Simulation summary

Q: What does r2SCAN+rVV10 give for a Ru atom (bonded to 4 O) of intact adsorbed RuO4 on hydroxylated (001) face of monoclinic-phase HfO<sub>2</sub> bearing 7.6 bridging OH groups per square nanometer (surface coverage 0.95 nm⁻²)?
A: The smallest bonded Ru–O distance is 1.68 angstrom, the max. Ru-O bond distance is 1.72 angstrom and the height above the topmost non-hydrogen atom of the adsorbate-free surface is 2.2 angstrom.